First-principles data

At the PBEsol level, hexagonal LiPt (P-6m2) shows a D(E) averaged from about 0.2 eV below to about 0.2 eV above E_F of 0.303 states/eV per atom, an avg. Fermi velocity v_F of 8.643 10⁵ m/s, an intraband plasma frequency ω_p (isotropic average) of 6.704 eV, a Drude plasma frequency for light polarized in the basal plane of 7.865 eV, an unscreened plasma frequency along c of 3.332 eV and a direction-averaged ρλ of 9.904 10⁻¹⁶ Ω m².
At the LDA (VWN) level, tetragonal NbTaC2 (P4/mmm) shows a calculated E_g of 0.0 eV.
At the GLLB-SC level, orthorhombic Ti2SnSiO8 (Pmmm) (at 16 GPa) shows a calculated E_g of 3.4 eV.
According to LDA, trigonal MgBe2P2 (P-3m1) (under uniaxial strain of -2.4% in the [11-20] direction) has an average volume per atom of 14 Å^3/atom.
According to PBE, Cd2SeTe (R3m) has a total energy with respect to the P-4m2 structure of 3.56 meV/atom.
Experiment gives unstrained LiI (rock salt, Fm-3m) a band gap of 6.1 eV (mostly low-temperature values). At the GW (G0W0@PBE) level, rock-salt lithium iodide (-1% isotropic strain within the (001) plane) shows a calculated E_g of 5.9 eV.
According to PBE, Co2Si-type dinickel germanide (shear strain of +6.75% between the [010] and [001] directions) (remark: doubtful: the average over energy may be far from the value at the Fermi level itself, and can even change the other way) has a D(E) averaged from about 0.4 eV below to about 0.4 eV above E_F of 0.478 states/eV per atom.
According to LDA, monoclinic Ga2Al2N3Sb (Pm) has an E_form of -0.5 eV/atom.